DFT results

With PBEsol ΔSCF on HSE06 geometries, we obtain for a Si atom (bonded to 3 O at 1.63 to 1.64 Å and 1 Si at 2.41 Å; 1.4 Å from the defect's centre; 2.6 Å into the amorphous SiO2 from the interface at the Si face (0001) of 4H-SiC) at an O vacancy (charge 0; 2.7 Å into the amorphous SiO2 from the interface at the Si face (0001) of 4H-SiC) in a stack of SiO2/4H-SiC (polar faces) (remark: atoms' shifts narrowly missed their lab check; one small model of the interface; the frozen core made Si's shifts 12% too large in test molecules; includes this model's interface dipole) a Si 2p core-level shift relative to the mean binding energy inside defect-free 4H-SiC of 1.56 eV, a Si 2p binding energy shift due to initial-state effects, relative to the line averaged over the 4H-SiC interior before the defect is introduced of 0.59 eV and a core-hole screening component of the silicon 2p XPS shift from the mean peak position inside the 4H-SiC without the defect of 0.97 eV.